Calculated properties

- Nb8Au (I4/mmm): DFT-PBEsol density of states within about 0.2 eV of the Fermi level 0.858 states/eV per atom, shear modulus (Hill average) 53.41 GPa, Young's modulus (Hill average) 146.5 GPa, elastic constant C11 262.8 GPa, elastic constant C12 166.3 GPa, elastic constant C13 144.9 GPa
- B19 MoRh (Pmma): vdW-DF3-opt2 (remark: doubtful: it includes the strain energy of another functional's geometry) formation energy -0.22 eV per atom
- tetragonal Ti2NbAl9 (I4/mmm), neutral titanium vacancy, cell size N_atoms = 48: DFT-r2SCAN density of states within about 0.4 eV of the Fermi level 0.330 states/eV per atom
- monoclinic Ti3Ni2Si4 (C2/m), (001)-oriented surface, 13.6 Å thick film: DFT-HSE06 work function 3.87 eV